Ni$_{2}$Te (nickel telluride) (No. 164)
functional: r²SCAN+rVV10
density: 7.99 g/cm³
energy above competing phases: 15 meV/atom
cohesive energy: 4.23 eV/atom
states at Fermi level: 0.60 per eV per atom

Ba5Sc6O14 (Cmc21), Zn on Sc's site
functional: the study of a defect (r²SCAN, against HSE06's band edges, with one trapped carrier's self-interaction removed)
defect's formation energy in mid-gap, under the growth that favours it: -0.05 eV

Na$_{2}$Mg$_{3}$I$_{8}$ (sodium magnesium iodide) (No. 166)
functional: HSE06
calculated band gap: 4.22 eV

LiFeTiO$_{4}$ (lithium iron titanium oxide) (No. 74)
functional: r²SCAN+U
net moment: 0.00 μB per atom
experiment: LiFeTiO4 (spinel, Fd-3m): saturation moment per atom 0.011 μB (not the sample quenched from 1000 C)

(100)-oriented orthorhombic ruthenium diboride surface
functional: GGA-PBEsol
surface energy: 2.85 J/m²

O$_{5}$SiW (No. 85)
functional: r²SCAN
density: 5.77 g/cm³
energy above competing phases: 25 meV/atom
cohesive energy: 6.43 eV/atom

Ca$_{8}$In$_{3}$ intermetallic (No. 2)
functional: r²SCAN+rVV10
bulk modulus: 28 GPa

tristrontium tungstate (No. 148)
functional: HSE06
calculated band gap: 4.81 eV

Mg$_{2}$InTaO$_{6}$ (magnesium indium tantalum oxide) (No. 146), (10-14)-oriented surface
functional: r²SCAN
surface energy: 1.44 J/m²

Ba$_{3}$Co$_{10}$O$_{17}$ (barium cobalt oxide) (No. 166)
functional: r²SCAN
density: 6.37 g/cm³
energy above competing phases: 28 meV/atom
cohesive energy: 5.04 eV/atom
states at Fermi level: 0.50 per eV per atom

α-cadmium chromate
functional: the study of doping limits (r²SCAN, against HSE06's band edges)
n-type doping limit below the conduction-band bottom: -0.12 eV
p-type doping limit above the valence-band top: 1.75 eV
lower doping limit: -0.12 eV

(110)-oriented Ge$_{6}$O$_{8}$Si surface (No. 216)
functional: r²SCAN+rVV10
remark: the crystal distorts in a learned potential
semilocal electron affinity: 3.71 eV
semilocal ionisation energy: 6.38 eV

MoAl$_{4}$ intermetallic (No. 8)
functional: r²SCAN
shear modulus: 81 GPa
Young's modulus: 198 GPa

TiSn$_{2}$O$_{6}$ (titanium tin oxide) (No. 136), put: acceptor, on: cation, density: saturated, kelvin: 300, level: hse06
functional: the equilibrium of acceptors and holes (r²SCAN, with HSE06's dopant levels and band edges)
log10 of the free holes per cm³ at 300 K: 5.2
log10 of the dissolved acceptor atoms per cm³: 17.8
Fermi level at 300 K, above the valence-band top: 0.87 eV

Pd$_{5}$Zn$_{2}$P (palladium zinc phosphide) (No. 55)
functional: r²SCAN
shear modulus: 42 GPa
Young's modulus: 116 GPa

TlSr$_{7}$Mg$_{16}$O$_{24}$ (thallium strontium magnesium oxide) (No. 69)
functional: r²SCAN
density: 4.50 g/cm³
energy above competing phases: 96 meV/atom
cohesive energy: 5.08 eV/atom